DFT results

Task: estimate the r²SCAN+rVV10 result for the band of the free N-H stretch of hydrogen-bonded NH2 bonded to Hf and Si (one mode per cell) at the reacting site before the step N-HfCl(NH2)2* + NH3 → N-Hf(NH2)3* + HCl (earlier: HfCl4 binds at N-H and loses Cl as HCl, then NH3 replaces the grafted group's Cl with NH2, releasing HCl (twice)) on β-Si3N4(0001) with 6.0 NH2 and 6.0 NH per nm² (1.5 nm² cell).
Answer: mean length of the stretching bonds 1.019 Å and Cartesian force constant between the bond's two atoms (along the bond) 39.2 eV/Å²

Q: What does DFT-PBEsol give for the band of the Ru-O stretch of O bonded to three Ru and Si (one mode per cell) at the reacting site after the step SiMe3(NMe2) → SiMe3* + NMe2* on Ru(0001) with a (2×2) O adlayer at quarter-monolayer coverage in hcp hollows (1.0 nm² cell) (remark: the product may have lower forms)?
A: The mean length of the stretching bonds is 2.156 Å.

Task: estimate the DFT-PBEsol result for the band of the Si-O stretch of OH bonded to Si (mixed with the motion of the slab's own bonds; one mode per cell) at the reacting site after the step O-H* + O-SiCl3* → (O)2SiCl2* + HCl (earlier: SiCl4 binds at O-H and loses Cl as HCl) on a-SiO2 with 4.1 surface OH sites per nm² (1.5 nm² cell) (remark: one small patch, and a learned potential made the glass; the product may have lower forms).
Answer: mean length of the stretching bonds 1.608 Å

Task: estimate the DFT-PBEsol result for the band of the antisymmetric Ge-H stretch of GeH3 bonded to Si (4 modes per cell) at the reacting site after the step Ge2H6(g) → GeH3* + GeH3* (at the two atoms of one dimer (bare Si and bare Si)) on (2×1)-reconstructed Si0.5Ge0.5(001) surface terminated with hydrogen except at the reaction site (2.5 nm² cell) (remark: the product may have lower forms).
Answer: mean length of the stretching bonds 1.537 Å

Task: estimate the rev-vdW-DF2 result for the band of the symmetric Ru-O stretch of O bonded to three Cu and Ru (mixed with the antisymmetric Cu-O stretch of O bonded to three Cu and Ru; one mode per cell) at the reacting site after the step RuO4 → RuO3* + O* on bare Cu(111) (0.9 nm² cell) (remark: the product may have lower forms).
Answer: mean length of the stretching bonds 1.872 Å

Q: What does r²SCAN+rVV10 give for the band of the Al-Mo stretch of Mo bonded to four Al and four Cl (mixed with the motion of the slab's own bonds; Al-Cl stretch of Cl bonded to Al and Mo; one mode per cell) at the reacting site after the step MoCl5 → MoCl4* + Cl* on clean (111) surface of aluminum (1.1 nm² cell) (remark: the product may have lower forms)?
A: The mean length of the stretching bonds is 2.582 Å, the Cartesian force constant between the bond's two atoms (along the bond) is 5.1 eV/Å² and the share of the named motion in the band is 43 %.

Task: estimate the DFT-PBEsol result for the band of the O-H stretch of hydrogen-bonded OH bonded to two Zr (one mode per cell) at the reacting site before the step O-H* + O-HfCl3* → (O)2HfCl2* + HCl (earlier: HfCl4 binds at O-H and loses Cl as HCl) on ZrO2(-111) (monoclinic, hydroxylated, 4.5 bridging OH/nm²) (1.3 nm² cell).
Answer: mean length of the stretching bonds 0.985 Å

Task: estimate the r²SCAN+rVV10 result for the band of the Ta-Cl stretch of Cl bonded to Mo and Ta (mixed with the symmetric Mo-Cl stretch of Cl bonded to three Mo; one mode per cell) at the reacting site after the step TaCl5 → TaCl4* + Cl* on clean (110) surface of molybdenum (1.1 nm² cell) (remark: the product may have lower forms).
Answer: mean length of the stretching bonds 2.417 Å, Cartesian force constant between the bond's two atoms (along the bond) 7.5 eV/Å² and share of the named motion in the band 49 %

Q: What does DFT-PBEsol give for the band of the O-H stretch of weakly hydrogen-bonded OH bonded to three La (the higher in wavenumber of 2 such; one mode per cell) at the reacting site before the step O-H* + O-HfCl3* → (O)2HfCl2* + HCl (earlier: HfCl4 binds at O-H and loses Cl as HCl) on hydroxylated hexagonal La2O3(0001) surface with 10.0 OH/nm² (1.2 nm² cell) (remark: one of several forms of this termination)?
A: The mean length of the stretching bonds is 0.978 Å.

Q: What does r²SCAN+rVV10 give for the band of the C-C stretch of CH2 bonded to C and Si (mixed with the rock of CH3 bonded to C; C-C stretch of CH3 bonded to C; one mode per cell) at the reacting site after the step Si-H* + Si(nPr)(OMe)3 → Si-Si(nPr)(OMe)2* + MeOH on Si(100)-(2×1), with one H on each dimer atom (1.2 nm² cell) (remark: the product may have lower forms)?
A: The mean length of the stretching bonds is 1.529 Å, the Cartesian force constant between the bond's two atoms (along the bond) is 17.3 eV/Å² and the share of the named motion in the band is 31 %.

Q: What does DFT-PBEsol give for the band of the W-O stretch of OH bonded to Ga and W (mixed with the bend of OH bonded to Ga and In; one mode per cell) at the reacting site before the step O-H* + O-WF5* → (O)2WF4* + HF (earlier: WF6 binds at O-H and loses F as HF) on amorphous InGaZnO4 with 6.9 OH per nm² (1.2 nm² cell) (remark: one small patch, and a learned potential made the glass)?
A: The mean length of the stretching bonds is 2.053 Å.

Task: estimate the r²SCAN+rVV10 result for the band of the O-H stretch of OH bonded to Hf (one mode per cell) at the reacting site before the step O-H* + RuCp2 → O-Ru(C5H5)* + CpH on HfO2(-111) (monoclinic, hydroxylated, terminal OH 2.3/nm², bridging OH 2.3/nm²) (1.3 nm² cell).
Answer: mean length of the stretching bonds 0.961 Å and Cartesian force constant between the bond's two atoms (along the bond) 49.8 eV/Å²

Q: What does r²SCAN+rVV10 give for the band of the symmetric Co-Cl stretch of Cl bonded to three Co (mixed with the motion of the slab's own bonds; Mo-Cl stretch of Cl bonded to two Co and Mo; one mode per cell) at the reacting site after the step MoCl5 → MoCl4* + Cl* on clean (0001) surface of cobalt (0.8 nm² cell) (remark: the product may have lower forms)?
A: The mean length of the stretching bonds is 2.303 Å, the Cartesian force constant between the bond's two atoms (along the bond) is 4.1 eV/Å² and the share of the named motion in the band is 54 %.

Q: What does DFT-PBEsol give for the band of the antisymmetric C-H stretch of CH3 bonded to C (the 3rd highest in wavenumber of 3 such; one mode per cell) at the reacting site after the step ZnEt2 → ZnEt* + Et* on clean (111) surface of rhodium (1.0 nm² cell) (remark: the product may have lower forms)?
A: The mean length of the stretching bonds is 1.122 Å.

Task: estimate the rev-vdW-DF2 result for the band of the C-H stretch of CH2 bonded to two C (the 2nd highest in wavenumber of 3 such; one mode per cell) at the reacting site after the step Ru(EtCp)2 → C14H17Ru* + H* (Ru(EtCp)2 dissociates at a C-H bond of an ethyl's CH3) on Ir(111) covered by a quarter monolayer of fcc-hollow O in a (2×2) structure (1.0 nm² cell) (remark: the product may have lower forms).
Answer: mean length of the stretching bonds 1.117 Å

Task: estimate the r²SCAN+rVV10 result for the band of the Al-N stretch of NH2 bonded to Al (2 modes per cell) at the reacting site after the step N-H* + Hf(NMe2)4 → N-Hf(NMe2)3* + HNMe2 on AlN(10-10) surface with each top-layer Al capped by one NH2 and each top-layer N by one H (0.9 nm² cell) (remark: the product may have lower forms).
Answer: mean length of the stretching bonds 1.826 Å

Q: What does rev-vdW-DF2 give for the band of the C-H stretch of CH bonded to two C and two Ta (4 modes per cell) at the reacting site after the step RuCp2 → Ru(C5H5)* + C5H5* on bare Ta(110) (1.2 nm² cell) (remark: the product may have lower forms)?
A: The mean length of the stretching bonds is 1.100 Å.